{"formula": "Fe2Pt2Pd5 intermetallic", "sg": "C2/m", "case": "(0 1 0) surface plane, 3.8 Å thick", "xc": "PBEsol", "DOS within ~0.2 eV of EF [states/eV per atom]": 1.062, "spin polarization near the Fermi level [%]": -24.56}
{"formula": "SrRuRhSi2", "sg": "I-4m2", "case": "(100) surface, 8.3 Å film", "xc": "r2SCAN", "DOS within ~0.2 eV of EF [states/eV per atom]": 0.488}
{"formula": "Mg2Y2Cu", "sg": "Ibam", "case": "(010) surface, 13.5 Å film", "xc": "PBEsol", "DOS within ~0.2 eV of EF [states/eV per atom]": 0.976}
{"formula": "CaCuBi intermetallic", "case": "(110)-oriented slab, slab thickness of about 9 Å", "xc": "MS0", "DOS within ~0.2 eV of EF [states/eV per atom]": 0.099}
{"formula": "scandium zinc telluride (Sc6ZnTe2)", "sg": "P-62m", "case": "(10-10) surface plane, 6.7 Å thick", "xc": "r2SCAN+SOC", "DOS within ~0.2 eV of EF [states/eV per atom]": 1.152}
{"formula": "CrAl4 intermetallic", "sg": "I4/m", "case": "(1 1 0) surface plane, 9.1 Å thick", "xc": "r2SCAN+SOC", "DOS within ~0.2 eV of EF [states/eV per atom]": 0.440, "maximum local spin moment [Bohr magnetons]": 2.466, "maximum absolute site-resolved orbital moment m_orb [Bohr magnetons]": 0.005}
{"formula": "CuIn", "case": "(10-10) film, about 11 Å thick, with Au for the outermost In", "xc": "r2SCAN", "DOS within ~0.2 eV of EF [states/eV per atom]": 0.378}
{"formula": "Ti6Ni7 intermetallic", "sg": "R-3m", "case": "(10-11) surface plane, 4.0 Å thick", "xc": "r2SCAN", "DOS within ~0.2 eV of EF [states/eV per atom]": 1.339}